First-principles data

TASK run on near-interface H interstitial in the m-HfO2(001)/a-SiO2 stack, depth of 6.3 Å in amorphous SiO2 from interface 1, 1 O neighbor(s) in charge state +1, 1 Si neighbor(s) in charge state -1 (remark: one site in one model; shallow levels aren't counted; its depth differs with its charge) finished: stable charge with the Fermi level at the VBM of monoclinic HfO2 = 1 e, stable charge with the Fermi level at the CBM of monoclinic HfO2 = -1 e